DFT results

At the DFT-LDA level, a neutral Pd vacancy in AgPd₂RhMg₄ [R3̄m, No. 166] (32-atom cell) shows a density of states within about 0.4 eV of the Fermi energy of 0.400 states/eV per atom.
According to r2SCAN+rVV10, InAgTeSe [P2₁, No. 4] (remark: doubtful: it includes the strain energy of another functional's geometry) has a mixing energy relative to AgInTe₂ and AgInSe₂ in the P21 structure of 9.980 meV/atom.
According to GGA-PBEsol, GdKTe₂ [R3̄m, No. 166] has a magnetic moment of 1.75 Bohr magnetons per atom.
At the MACE-MPA-0 (machine-learned potential) level, Sn replacing Si (site 3 of 5) in Ge₂Si₅C₅ [P3m1, No. 156] (1 in 20) shows an energy of substitution of -0.11 eV.
At the WC level, a neutral Si vacancy in PtRhSi [F4̄3m, No. 216] (48-atom cell) shows a density of states within about 0.4 eV of the Fermi energy of 0.445 states/eV per atom.
According to MS-B86bl, a (112̄0)-oriented surface of ordered Mg₀.₄Zn₀.₆S₀.₄Te₀.₆ [R3m, No. 160] (8.4 Å film) has a conduction band minimum below the vacuum level of 3.12 eV.
According to r²SCAN, ordered Sn₀.₀₆₂₅Si₀.₄₃₇₅Ge₀.₅ [Pmm2, No. 25] has a lattice parameter along the a axis of 3.970 angstrom, a lattice parameter b of 7.947 angstrom and a lattice constant c of 11.22 angstrom.
According to HSEsol, RhSi3As2 [P1] (remark: doubtful) has a calculated largest energy gap near the Fermi level of 0.977 eV and a calculated gap between the highest occupied and lowest unoccupied levels of 0.977 eV.
According to BEEF-vdW, Y replacing Nb in D022 Pd₃Nb (1 in 9) (remark: doubtful: it includes the strain energy of another functional's geometry) has an energy of substitution of -1.64 eV.
At the r²SCAN level, a (1 0 0)-oriented surface of phi-In₂Ag [I4/mcm, No. 140] (13.6 Å film) shows a workfunction of 4.10 eV.
At the OFR2 level, AgAuIn2Te8 [P-1] (remark: doubtful: it includes the strain energy of another functional's geometry) shows a ΔHf of -0.12 eV/atom.
According to HSE, a (1 0 1)-oriented surface of W₃V₂Ta [P4/mmm, No. 123] (11.8 Å film) has a calculated energy band gap of 0.00 eV.
At the HSE12 level, ordered Cd₀.₇₅Hg₀.₂₅Se [Amm2, No. 38] shows a calculated energy band gap of 1.30 eV.
According to r2SCAN+SOC, a (0 0 1)-oriented surface of Rh₄MgGe₆ [I4̄2m, No. 121] (4.5 Å film) (remark: doubtful) has a density of states within about 0.2 eV of the Fermi energy of 0.643 states/eV per atom.
At the BEEF-vdW level, Pt₄Co₂Fe₃ [C2/m, No. 12] shows a magnetic moment of 1.51 Bohr magnetons per atom.
According to r²SCAN, Si replacing Ge (next to 6 Os and 3 Sc) in OsScGe [P6̄2m, No. 189] (1 in 9) has a lattice parameter along the a axis of 6.958 angstrom, a lattice constant c of 3.423 angstrom, an average nearest-neighbor distance at the 9-coordinate dopant site of 2.534 angstrom and a change in cell volume per atom of -0.694 %.